Calculated properties

According to GGA-PBEsol, SrBi2O2F4 (I4/mmm) has a density ρ of 7.40 g/cc.
According to GGA-PBE, NaBaSb (P63/mmc) has a density ρ of 4.40 g/cc, an energy above the lowest-energy combination of other phases of 44 meV atom⁻¹ and an atomization energy per atom of 2.72 eV/atom.
According to r²SCAN, Rh2O3(II) has a density ρ of 8.31 g/cc, an energy above the lowest-energy combination of other phases of -33 meV atom⁻¹ and an atomization energy per atom of 4.77 eV/atom. Experiment gives Rh2O3 (Pbcn) a density of 8.35 g/cm³ (high-pressure orthorhombic, X-ray density).
According to r²SCAN, NaAlSi2O6 jadeite has a density ρ of 3.34 g/cc, an energy above the lowest-energy combination of other phases of -6 meV atom⁻¹ and an atomization energy per atom of 6.11 eV/atom. In experiments on NaAlSi2O6 (C2/c), the density is 3.35 g/cm³ (clinopyroxene, 298 K).
At the r²SCAN level, K3GeClF6 (P63mc) shows a density ρ of 2.94 g/cc, an energy above the lowest-energy combination of other phases of 40 meV atom⁻¹ and an atomization energy per atom of 4.00 eV/atom.
According to r²SCAN, YSc3Ge2C (I4mm) has a density ρ of 4.54 g/cc, an energy above the lowest-energy combination of other phases of 3 meV atom⁻¹, an atomization energy per atom of 5.46 eV/atom and a DOS at the Fermi level of 0.06 per eV per atom.
According to r²SCAN, LiPd2H (I4/mmm) has a density ρ of 8.38 g/cc, an atomization energy per atom of 3.36 eV/atom and a DOS at the Fermi level of 0.297 per eV per atom.
According to LDA, Pb2Ta3S6 (R3m) has a density ρ of 8.71 g/cc and a DOS at the Fermi level of 0.46 per eV per atom.